1. InP (F-43m, #216), ordered alloy formed by replacing 1 out of every 8 P atoms with As, neutral In8P7As supercell, space group F-43m, (111)[11-2] shear, all other stress components relaxed: HSE06 on r2SCAN geometries (remark: not checked against measurements; a rough estimate, from a coarse k-mesh; earlier instabilities weren't tested) ideal shear strength (estimated at the r2SCAN peak strain) 5.29 GPa